First-principles data

tetragonal ZnRhHfSc (P4mm, #99), Al substituting for Zn (Al$_\text{Zn}$), site fraction 1/8
functional: DFT-r2SCAN
electronic density of states near the Fermi level (within about 0.4 eV): 0.592 states/eV per atom

MgZnSn2As4 (I-4), S substituting for As, 1 in 16
functional: DFT-PBEsol
substitutional energy: -0.36 eV

orthorhombic RuTiSi (Pnma, #62), neutral Li at an interstitial site (Li$_\text{i}$), supercell of 24 atoms
functional: DFT-r2SCAN
remark: doubtful: the average over energy may be far from the value at the Fermi level itself, and can even change the other way
electronic density of states near the Fermi level (within about 0.4 eV): 0.431 states/eV per atom

tetragonal Ag$_2$Au$_3$ (I4/mmm, #139), neutral Ag on the Au site (Ag$_\text{Au}$) (next to 8 Ag and 4 Au), supercell of 25 atoms
functional: DFT-r2SCAN
average outward relaxation of the first-neighbor shell around the defect: -0.001 Å
maximum host-atom displacement Δr$_{max}$: 0.011 Å